Calculated properties

At the r²SCAN+rVV10 level, monoclinic NaAsTe2 (C2/c, No. 15) shows a first-stage gravimetric tellurium release capacity of 54.2 %.

At the r²SCAN+rVV10 level, Bi2MgTe4 (R-3m) shows a first-stage gravimetric tellurium release capacity of 20.1 %.